DFT results

Pd2AuZn, (110)-oriented slab, t ≈ 9 Å, outermost Au atoms replaced with Cu by HSE03 => calculated band gap 0.0 eV
LaPdGe2Si (100) [#107], 6.7 Å slab by r2SCAN+D3(BJ)-ATM => surface formation energy 1.1 J/m^2
cubic double perovskite strontium aluminum niobate, In_Al, sublattice concentration 1/4 by hybrid DFT (HSE06) => calculated largest eigenvalue gap in the neighborhood of the Fermi level 4.685 eV, calculated E_gap (HOMO-LUMO) 4.685 eV
YI3 (yttrium iodide), Hf_Y in a sheet, sublattice concentration 1/8 by hybrid DFT (HSE06) => substitution energy E_sub 3.1 eV
CaMnFeSi2 (100) [#119], 3.8 Å slab by BLYP => calculated band gap 0.0 eV
Cu4NiAgAl6 [#139] by DFT (PBEsol) => E_f -0.2 eV per atom
Ag3Ga2 (10-11) [#148], 12.0 Å slab by DFT (r2SCAN) => workfunction 4.4 eV
InAu2Bi [#6] by DFT (PBEsol) => N(E) within ~0.4 eV of EF 0.363 states/eV per atom
Mn2Fe3Pt2Ni3 (110) [#99], 5.5 Å slab by HSEsol (remark: not the ground state) => total magnetic moment per atom 2.2 Bohr magnetons per atom
monoclinic silver carbonate, Pb_Ag, sublattice concentration 1/12 by PBEsol+D3(BJ) => calculated largest eigenvalue gap in the neighborhood of the Fermi level 0.620 eV, calculated E_gap (HOMO-LUMO) 0.000 eV; vs experimental value: undoped Ag2CO3 (monoclinic, P21/m): band gap 2.5 eV
Pt3Cu7 [#12] by MEAM (force field) => lowest zone-centre optic mode frequency (negative when imaginary) 70.26 1/cm
LaY2InO [#123], neutral Vac_O, 30-atom supercell by DFT (r2SCAN) => N(E) within ~0.4 eV of EF 0.670 states/eV per atom
V3MoB4 [#6] by DFT (r2SCAN) => calculated band gap 0.0 eV
BiAlO3 [#99], Ge_Bi, sublattice concentration 1/8 by r2SCAN+rVV10 => substitution energy E_sub 1.5 eV
PdSe2O5 [#15], Ag_Pd, sublattice concentration 1/4 by TASK => total magnetic moment per cell 0.998 Bohr magnetons, maximum local spin moment 0.445 Bohr magnetons
Ag2Cr2TiSe6 (10-10) [#162], 10.8 Å slab by HSEsol => total magnetic moment per atom 0.5 Bohr magnetons per atom
SrZnGa2Sn (100) [#44], 8.9 Å slab by r2SCAN+SOC => surface formation energy 0.6 J/m^2
Ti2TaC2N [P-3m1], (10-10) surface, 5.3 Å film by DFT (r2SCAN) => N(E) within ~0.2 eV of EF 0.490 states/eV per atom
LaPdGeP [#129] by HSEsol => N(E) within ~0.4 eV of EF 0.382 states/eV per atom
ordered Mg0.5Hg0.5O (001) [#15], 8.0 Å slab by DFT (r2SCAN) => CBM depth below vacuum 3.3 eV
MoNi14Ge [#123], neutral Vac_Ni (site 4 of 5), 32-atom cell, μi = μi(pure element) by DFT (r2SCAN) (remark: doubtful) => formation energy E_f 1.1 eV
Ni4Si [#87], Zn_Ni, 4.17% Zn doping by v2-sregTM => N(E) within ~0.4 eV of EF 1.055 states/eV per atom
TaW3Mo [#42] by r2SCAN+SOC => volume per atom 16 Å3/atom
ordered Sn0.75Ge0.25SSe, N_S (site 3 of 4) in a sheet, sublattice concentration 1/12 by DFT (r2SCAN) => workfunction 6.3 eV